First-principles data

HfSnGe₃SiN₈ in Pm, no. 6
functional: PW91
remark: doubtful: it includes the strain energy of another functional's geometry
energy of mixing from Sn2Ge3SiN8 and Hf2Ge3SiN8 in the Pm structure: 1.678 meV/atom